4H-SiC, beryllium-for-carbon substitution, on the quasi-cubic site of C, net spin 2 μB at charge 0 and 1 μB at charge -1 by DFT (r2SCAN) (remark: the same atoms are lower as another defect; the spin is unsure; from an extrapolated curve; such barriers missed their lab check, and real ones can be far lower) → classical capture barrier from the configuration-coordinate curves (electron capture at charge 0) 0.51 eV, classical capture barrier from the configuration-coordinate curves (hole capture at charge -1) 0.52 eV
wurtzite GaN [P63mc], vacancy–scandium complex (V_Ga–Sc_Ga), net spin 3 μB at charge 0 and 2 μB at charge -1 by hybrid DFT (HSE06) (remark: the spin is unsure; from an extrapolated curve; such barriers missed their lab check, and real ones can be far lower) → classical capture barrier from the configuration-coordinate curves (hole capture at charge -1) 0.68 eV
monoclinic HfO2 [P21/c], rhodium-for-hafnium substitution, net spin 0 μB at charge -1 and 1 μB at charge -2 by HISS (remark: the carrier changes its orbital on the way; the host also self-traps holes; such barriers missed their lab check, and real ones can be far lower) → classical capture barrier from the configuration-coordinate curves (hole capture at charge -2) 2.18 eV, Marcus capture barrier (hole capture at charge -2) 1.67 eV
monoclinic ZrO2, chromium-for-zirconium substitution, net spin 3 μB at charge -1 and 4 μB at charge -2 by DFT (r2SCAN) (remark: one vibration describes it poorly; the host also self-traps holes; from an extrapolated curve; such barriers missed their lab check, and real ones can be far lower) → classical capture barrier from the configuration-coordinate curves (hole capture at charge -2) 1.70 eV